DFT results

We ran DFT-r2SCAN on Sc replacing In in NaCl-type InSe (6.25% Sc-doped) and found that its length of lattice vector a is 5.868 Å, its mean distance between the dopant and its 6 nearest neighbours is 2.762 Å and its ΔV/V (per-atom volumes) is 0.271 %.
We ran DFT-r2SCAN on Si replacing Ga in tetragonal Ti6Ga2N (space group P4/mmm, #123) (substituted fraction x = 1/8) and found that its length of lattice vector a is 4.089 Å, its c is 7.922 Å, its mean distance between the dopant and its 12 nearest neighbours is 2.787 Å and its ΔV/V (per-atom volumes) is -0.448 %.